Simulation summary

According to r2SCAN shifted to the HSE06 gap, the silver aluminum fluoride Ag2AlF5 [Cmcm] has a refractive index for 589 nm light polarised parallel to the a-axis of 1.55, a refractive index nb at 589 nm of 1.56 and a nc(589 nm) of 1.62.
At the r2SCAN+rVV10 shifted to the HSE06 gap level, C14H14MnN10 [P-1] shows a 589 nm refractive index for polarization 40° off the c-axis of 1.76, a refractive index n at 23° from [010] (λ = 589 nm) of 1.84 and a 589 nm refractive index along an indicatrix axis inclined at 54° to a of 2.36.